We ran HSE03 on CaMn2Si4O12 (space group C2) and found that its calculated band gap is 2.57 eV.